We ran DFT-HSE06 on TiV2Si6 [No. 21] and found that its DOS within ~0.4 eV of E_F is 0.260 states/eV per atom.

When a neutral Al antisite on the Nb site in Nb2V3Al [No. 166] (24-atom simulation cell) is calculated with DFT (LDA), the DOS within ~0.4 eV of E_F is 1.039 states/eV per atom.

We ran DFT-r2SCAN on BaPt2CuGa4 [R-3m] and found that its DOS within ~0.4 eV of E_F is 0.394 states/eV per atom.

We ran r2SCAN+SOC on an In substitutional on Si in Ta2Si [No. 140] (doped with 25% indium) and found that its DOS within ~0.4 eV of E_F is 0.501 states/eV per atom.